{"compound": "orthorhombic Ti3VO8", "space_group": "Cmmm, #65", "system": "initial structure: Cmmm, form 1", "method": "PBEsol", "net moment [μB/atom]": 0.08}
{"compound": "Gd2CuO4", "space_group": "P21/c", "method": "PBE+U", "net moment [μB/atom]": 0.00}